Computed values

tetragonal WO3 (space group No. 129) / r2SCANh (remark: without LO-TO splitting) / highest Γ-point phonon frequency: 1075 cm^-1
perovskite HoVO3 / r2SCAN+U (remark: without LO-TO splitting) / highest Γ-point phonon frequency: 701 cm^-1
Ni2 O8 Pb1 V2 (space group No. 110) / DFT-r2SCAN (remark: without LO-TO splitting) / highest Γ-point phonon frequency: 890 cm^-1
BaNd2O4 (space group Pnma) / DFT-r2SCAN (remark: without LO-TO splitting) / highest Γ-point phonon frequency: 563 cm^-1
calcite-type InBO3 / r2SCANh (remark: without LO-TO splitting) / highest Γ-point phonon frequency: 1256 cm^-1
C1 Ga3 N3 Si1 (space group No. 31) / DFT-r2SCAN (remark: without LO-TO splitting) / highest Γ-point phonon frequency: 848 cm^-1
F5 Rb2 Sb1 (space group No. 63) / DFT-HSE06 (remark: without LO-TO splitting) / highest Γ-point phonon frequency: 546 cm^-1
Mg1 P4 Si2 Zn1 (space group No. 82) / r2SCANh (remark: without LO-TO splitting) / highest Γ-point phonon frequency: 489 cm^-1
brüggenite (Ca(IO3)2·H2O) / r2SCAN0 (remark: without LO-TO splitting) / highest Γ-point phonon frequency: 3755 cm^-1
O12 Ra1 Sr3 Zr4 (space group No. 107) / r2SCANh (remark: without LO-TO splitting) / highest Γ-point phonon frequency: 797 cm^-1
S4 Si1 Zn2 (space group No. 121) / B3LYP (remark: without LO-TO splitting) / highest Γ-point phonon frequency: 512 cm^-1
ordered Sr0.25Ca0.75O (space group No. 221) / DFT-r2SCAN (remark: without LO-TO splitting) / highest Γ-point phonon frequency: 406 cm^-1